- baddeleyite-type HfO2, La at the Hf position adjacent to a H interstitial defect, total magnetic moment 2 μB for q = +2 and 1 μB for q = +1: DD-r²SCAN (remark: the same atoms are lower as another defect; such values missed their lab check) E_em^vert (e⁻ capture, initial q = +2) 4.43 eV
- Si (Fd-3m), in tension along [100], other stresses relaxed: r2SCAN meta-GGA effective elastic modulus of the slowest sound wave at tensile strain ε = 25% 6.5 GPa
- gas-phase dissociative ionization e⁻ + ZrCl2(OEt) → ZrCl2 + OEt⁺ (rearranged) + 2 e⁻: ωB97M-V//ωB97X-D3(BJ) (remark: not checked against measurements) thermodynamic threshold energy at 0 K 11.51 eV
- melt-quenched amorphous InGaZnO4 (quench rate 270 K/ps), In atom (neighbours O at 2.02, 2.03, 2.15, 2.32 and 2.42 Å; nearest metal In at 3.12 Å; 2.77 Å from the defect) at an O vacancy (charge +1; the missing O was bonded to 3 In and 1 Ga; nearest metals In at 2.1 Å, In at 2.3 Å, Ga at 2.7 Å, In at 2.8 Å and In at 3.6 Å): LAK on r²SCAN geometries (remark: a learned potential made the glass; it may ionize in a larger cell; this form is never the stable one in HSE06) atomic s spin population ρ_s in the PAW sphere 0.006 electrons, α minus β p-electron population in the atom's PAW sphere -0.002 electrons, l = 2 spin population in the atom's PAW augmentation sphere 0.000 electrons
- gas-phase reaction Sr(OiPr)2 → Sr(OH)(OiPr) + propene: transition-state theory on CCSD(T)//PBE0-D3(BJ) (remark: not checked against measurements) common logarithm of the unimolecular rate coefficient in the high-pressure limit (s⁻¹), 200 °C -15.4, common logarithm of the unimolecular rate coefficient in the high-pressure limit (s⁻¹), 300 °C -10.4, common logarithm of the unimolecular rate coefficient in the high-pressure limit (s⁻¹), 400 °C -6.8
- aqueous cleavage of the Si-H bond of Si(OH)-H on an edge of a ten-atom cage cut from silicon and capped with H, as on a (100) face (a cluster model of silicon) by F⁻, with 3 extra explicit water molecules and 1 M etchant, via an associative route: ωB97M-V/SMD//B3LYP-D4 (remark: this method missed its lab check) overall free-energy barrier ΔG‡ (25 °C, largest climb from the reactants or any earlier minimum) 86.4 kJ mol⁻¹, log10 of the Eyring rate constant per bond (s⁻¹) at 25 °C and 1 M etchant -2.3, log10 of the bimolecular Eyring rate constant per bond (L mol⁻¹ s⁻¹, 25 °C, dilute limit) -2.3
- 3C-SiC:As (F-43m, [As] = 1.8×10²¹ cm⁻³, 3.7% of C sites), neutral dopants on a regular lattice, r2SCAN cell of the dopant-free crystal, SOC off: TASK on r²SCAN geometries (remark: not checked against measurements) cell volume times rms matrix element of the dopant potential between conduction states separated by 0.96 Å⁻¹ and lying 0.89 eV from the band edge 80 eV Å³
- m-ZrO2, Pt at the Zr position: G0W0 from r²SCAN + r²SCAN relaxation energies (remark: spin-orbit coupling matters here, and is left out; less sure for a partly filled d or f shell; the carriers may be the host's own; a charge may not be stable; the host's gap may be too narrow; not converged with the cell's size; not checked against measurements) transition level ε(+2/+1) measured from the VBM 0.27 eV
- reaction SiH2I2* → SiH2I* + I* on Si-terminated PtSi(011) (axes b < a < c) precovered with 3.8 CH2CHCH2 per nm², lateral cell area: 1.58 nm²: r²SCAN+rVV10//rev-vdW-DF2 (remark: the same calculation in rev-vdW-DF2 missed its lab check on clean surfaces' barriers; the barrier may be too high, as the path starts above the reactants' lowest state; it binds differently on the clean surface) transition-state energy relative to that on the clean surface, both referenced to the gas phase 1.11 eV
- restructured a-Al2O3 with OH groups after adsorption of 0.9 HF molecules per nm², A = 1.11 nm² per surface cell: HSE06//r²SCAN+rVV10 (remark: a rebuilt layer, which a real surface needn't reach; one patch of a glass that a learned potential made) vacuum-level shift ΔE_vac from the unmodified surface, with the slab-interior potential as reference 0.09 eV
- Cl-covered α-cristobalite SiO2(101) (Cl coverage 4.9 nm⁻²), inhibitor layer of aniline (bound by aniline + Cl* → C6H6N* + HCl), 0.6 molecules per nm² in a 1.63 nm² surface cell: r²SCAN+rVV10 (remark: this layer may not form) van der Waals surface coverage 0.16, widest opening diameter 10.8 Å, mean vertical distance from the surface to the molecules' topmost atoms 3.9 Å
- unpassivated clean In0.5Ga0.5P(110) surface, reaction PH3(g) → PH2* + H* (dissociative adsorption; PH2 goes to the Ga atom and H to the P atom) at two bonded surface atoms (bare Ga and bare P), lateral cell area of 1.36 nm²: r²SCAN+rVV10 (remark: not checked against measurements; one random arrangement of the alloy) E_ads of the unreacted molecule (negative = bound) -0.80 eV, reaction energy with the separated reactants as the zero of energy, to the product -0.80 eV